gaseous SiBrI3, name: bromotriiodosilane by ωB97M-V without VV10//ωB97X-D3(BJ) -> dipole moment 0.29 D
RuCp2–O2–H2 thermal Ru ALD process on Ru(0001), doses: 10 Pa for 2 s then 100 Pa for 10 s then 100 Pa for 10 s, with 5 s purges by a mean-field microkinetic model on rev-vdW-DF2 (worse than guessing on published processes) (remark: this model missed its lab check; the model has no sink for the precursor's carbon, so any that stays limits growth; self-limited growth) -> net Ru growth per cycle (300 °C) 2.0 atoms/nm², net Ru growth per cycle (400 °C) 1.8 atoms/nm²
the aqueous cleavage of the Si-O bond of SiF2-O in the ring SiF2O(SiH2O)4 (a cluster model of SiO2) by water, 3 further explicit waters, in pure water, associative path by ωB97M-V/C-PCM//B3LYP-D4 (remark: this method missed its lab check; the change with temperature is unreliable) -> log10 of the Eyring rate per bond in s⁻¹ (80 °C, in pure water) 3.7, log10 of the Eyring rate per bond in s⁻¹ (160 °C, in pure water) 3.6
ScCu2 (space group I4/mmm) by PBEsol (remark: not checked against measurements) -> electron-phonon coupling constant λ 0.211, transport electron-phonon coupling constant λ_tr (along a) 0.244, transport electron-phonon coupling constant λ_tr (along c) 0.208, logarithmic average phonon energy ω_log 15.1 meV
the gas-phase dissociative electron attachment e⁻ + GeCl2(OMe2) → GeCl(OMe2) + Cl⁻ by ωB97M-V//ωB97X-D3(BJ) (remark: not checked against measurements) -> thermochemical threshold energy at 0 K 0.57 eV
H-terminated 4H-SiC(000-1) with bilayer steps, reaction CH4(g) + H* → CH3* + H2(g) (exchange with a surface group; the two bonds swap partners) at a surface Si atom at a step's edge, 2.62 nm² supercell by r2SCAN+rVV10 -> zero-point correction to the activation barrier (from the adsorbed state) -0.10 eV, zero-point correction to the transition-state energy (relative to the separated reactants) -0.07 eV, zero-point correction to the adsorption energy before reaction 0.03 eV, zero-point correction to the reaction energy (from the separated reactants to the separated products) -0.17 eV
amorphous In-Zn oxide (In:Zn = 1:3), O atom (bonded to 3 Zn; 2.97 Å from the defect) at an O vacancy holding one H (charge +1; as H on metal; the missing O was bonded to 4 Zn; nearest metals Zn at 1.7 Å, Zn at 2.0 Å, Zn at 2.4 Å, Zn at 2.6 Å and Zn at 3.4 Å) by r²SCAN (remark: such values missed their lab check; a learned potential made the glass; includes a lasting rearrangement of the glass) -> quadrupole coupling C_Q of ¹⁷O -2.96 MHz, field-gradient asymmetry η 0.84
gas-phase ion-pair formation e⁻ + i-C3F7CN → CF3CF(CF2)CN⁺ + F⁻ + e⁻, parent molecule: heptafluoroisobutyronitrile by PBE0-D3(BJ)//ωB97X-D3(BJ) (remark: not checked against measurements) -> thermochemical threshold energy at 0 K 11.14 eV
the reaction chd* → cyclo[CH2CHCHCHCHCH]* + H* on Si-terminated C54-TiSi2(111), chd: 1,3-cyclohexadiene by RPBE//rev-vdW-DF2 -> energy of the transition state relative to the gas-phase reactant 1.05 eV
R3m InGaZnO4 with 25% of the Ga atoms replaced by Sn (3.1×10²¹ cm⁻³), Ga/Zn layer-ordered crystal, periodic neutral dopants, pristine r2SCAN cell, no SOC by r²SCAN (remark: not checked against measurements) -> Fermi level above the conduction band edge (undoped host with as many electrons in rigid bands) 1.979 eV, density of states at the Fermi level (undoped host with as many electrons in rigid bands) 3.4e+21 per eV per cm³
reaction 1/2 Co2(CO)8(g) + 4 SiH2I2(g) → CoSi2(s) + 2 SiI4(g) + 4 CO(g) + 4 H2(g) by optB88-vdW//rev-vdW-DF2 (remark: this method missed its lab check, putting depositions too far uphill) -> electronic reaction energy 1.65 eV, reaction free energy with each gas at 1 bar (200 °C) -1.69 eV, reaction free energy with each gas at 1 bar (300 °C) -2.32 eV, reaction free energy with each gas at 1 bar (400 °C) -2.94 eV
Al3Sc (space group Pm-3m), vacancy-mediated migration of iridium, substitutional on the Al site, paired with an Al vacancy, chemical potentials limited by the elemental phases or spontaneous vacancy formation, competing compounds neglected by PBEsol on r2SCAN geometries (remark: the same calculation in r2SCAN missed its lab check; diffusion in real samples may be far faster) -> activation energy of diffusion with equilibrium vacancies (Al-rich) 3.57 eV, activation energy of diffusion with equilibrium vacancies (Sc-rich) 2.94 eV
amorphous InZnO_x (In/Zn = 1/5), O atom (bonded to 1 In and 3 Zn; 3.82 Å from the defect) at interstitial H (charge -1; as H on metal; nearest metals Zn at 1.7 Å, Zn at 1.9 Å, In at 2.5 Å, Zn at 2.6 Å and Zn at 2.7 Å) by r²SCAN (remark: such values missed their lab check; a learned potential made the glass; usually not the lowest form at this charge; the sign means little, as η is near 1) -> quadrupole coupling C_Q of ¹⁷O 1.80 MHz, field-gradient asymmetry η 0.94
the aqueous oxidation of the Ge-H bond of Ge(GeH3)2(OH)-H (a cluster model of germanium) by H2O2, 3 further explicit waters, etchant at 1 mol/L, one-step oxidation by ωB97M-V/SMD//B3LYP-D4 (remark: this method missed its lab check; B3LYP-D4 and ωB97M-V disagree, so the saddle may be misplaced; probably too high, as this functional overestimates saddles with a long O-O bond; ωB97M-V's barriers for Ge and SiGe are far above those from measured etch rates) -> gas-phase electronic part of the Gibbs energy barrier at 25 °C 56.5 kJ/mol, continuum solvation part of the Gibbs energy barrier at 25 °C 47.2 kJ/mol, zero-point part of the Gibbs energy barrier at 25 °C -3.0 kJ/mol, thermal enthalpy part of the Gibbs energy barrier at 25 °C 0.4 kJ/mol, entropic (-TΔS) part of the Gibbs energy barrier at 25 °C 52.5 kJ/mol
wurtzite AlN, W(i) defect, neutral charge state by r²SCAN -> distance from W to N (the 3 nearest N) 2.21 Å, stretching force constant between W and N (the 3 nearest N) 13.3 eV/Å², distance from W to Al (the 3 nearest Al) 2.30 Å, stretching force constant between W and Al (the 3 nearest Al) 15.6 eV/Å², distance from W to N (the 4th to 6th nearest N) 2.32 Å, stretching force constant between W and N (the 4th to 6th nearest N) 5.9 eV/Å²
freestanding (111)-oriented cubic Fm-3m ZrO2 thin film with a thickness of 5 cation layers, unpassivated, symmetry enforced by one-shot HSE06 on r2SCAN+rVV10 orbitals and geometries (remark: not checked against measurements; keeps its phase only while its symmetry is held) -> surface energy (mean of both faces) 0.97 J/m2, energy relative to the bulk monoclinic (P21/c) phase 444.0 meV per cation